Formula & Space group & Case & Functional & Palladium Bader net charge at a total defect charge of 0 [e] & Palladium Bader net charge at a total defect charge of -1 [e] & Palladium Bader net charge at a total defect charge of -2 [e] \\
\hline
rhombohedral Pb₂ZrTiO₆ & #160 & point defect Pd_{Pb}, on the 3a site with 9 O neighbours at a mean 2.77 Å & r²SCAN & 0.80 & 0.49 & 0.11 \\
cubic Ga₇AlAs₈ & #216 & point defect Pd_{Al}, an ordered alloy & r²SCAN & -0.11 & -0.12 & -0.20 \\